Computed values

## Nb2GaC in R-3m, (11-20) surface, 9.4 Å film
HSE06 results
remark: doubtful: it includes the strain energy of another functional's geometry
E_surf: 2.54 J/m²

## TiSi in Cmmm, orthorhombic, neutral Si-site vacancy, 32-atom cell, Ti-rich growth conditions
BEEF-vdW results
defect formation enthalpy ΔHf: 0.89 eV

## FrVTe2 (001) in C2/c, monoclinic, 11.3 Å thick film
HSE06 results
remark: doubtful: it includes the strain energy of another functional's geometry
E_surf: 0.32 J/m²

## SrHOBr in P63mc
r2SCAN+D3(BJ) results
volume: 19.8 Å³ per atom

## VZn3Ga3 in R-3m, rhombohedral, substitutional Al on the Zn site, 1/12 substitution
r²SCAN results
ΔE_sub: 0.09 eV

## Cs4PdPtTe4 in C2/m, monoclinic
GGA-PBEsol results
average electron effective mass: 0.73 mₑ

## ordered W0.6Mo0.4S2, neutral S-site vacancy (site 4 of 5) in a sheet, 30-site supercell, all Δμ = 0 relative to the elemental phases
PET-OMat-S+D3(BJ) (machine-learned potential) results
defect formation enthalpy ΔHf: 3.36 eV

## BaSrCd2Cr4O16 in P-4m2, tetragonal
r²SCAN results
remark: doubtful
reciprocal of the direction-averaged inverse hole effective mass: 2.290 mₑ